Simulation summary

Formula & Space group & Case & Method & Enthalpy of formation [eV/atom] \\
\hline
LiInW2O8 & P2/c & no spin & r2SCANh & -2.3 \\
Li2EuGeSe4 & I-42m & - & r²SCAN & -1.3 \\
Cs3Au3Bi2 & R-3m & - & r²SCAN & -0.5 \\
BaCoIO$_{6}$ & No. 149 & - & r2SCAN+U & -1.4 \\